DFT results

When monoclinic SbS2 [P2_1] is calculated with Boltzmann equation in r2SCAN+rVV10, the coherence fraction κ_C/(κ_P + κ_C) at room temperature from r2SCAN BTE calculations is 11.50 %, the highest-to-lowest directional ratio of lattice thermal conductivity κ_l at room temperature obtained by solving the BTE with r2SCAN force constants is 1.88, the 300 K lattice thermal conductivity (LTC) in the lowest-κ direction from r2SCAN Boltzmann transport calculations is 0.99 W/(m K), the r2SCAN Boltzmann-equation mean phonon linewidth relative to frequency at room temperature is 2.80 % and the κ_l,avg (300 K, phonon BTE, r2SCAN) is 1.33 W/(m K).

When trigonal Ba4TiSn3Si12O36 [P312] is calculated with Boltzmann equation in r2SCAN, the coherence fraction κ_C/(κ_P + κ_C) at room temperature from r2SCAN BTE calculations is 22.86 %, the r2SCAN Boltzmann-equation mean phonon linewidth relative to frequency at room temperature is 1.73 % and the directionally averaged lattice contribution to the thermal conductivity at room temperature (DFT, r2SCAN) is 2.67 W/(m K).